Simulation summary

crystal; space group; functional; average nearest-neighbor distance around Cd (CN = 12) [Å]
Mg3Cd4; C2/m; DFT (LDA); 3.053